| Formula | Symmetry | System | Functional | Surface energy [J/m2] |
|---|---|---|---|---|
| ordered In0.5Ga0.5P0.5Sb0.5 | P3m1 | (11-20) slab, 6.3 Å slab | GGA-PBEsol | 0.35 |